{"formula": "Cd₃Mg₂Te₅", "sg": "R3m, no. 160", "xc": "PBEsol", "volume [Å³ per atom]": 34}
{"formula": "Sn2GeSi", "sg": "P-4m2", "xc": "HSE06", "computed band gap [eV]": 0.6}
{"formula": "KGeAsCl₂", "sg": "P6̄m2, no. 187", "case": "at 1.5 gigapascals", "xc": "r2SCAN", "volume [Å³ per atom]": 27}
{"formula": "LuScO₃ (lutetium scandate)", "sg": "P3m1, no. 156", "xc": "PBE0", "computed smallest direct gap [eV]": 6.185}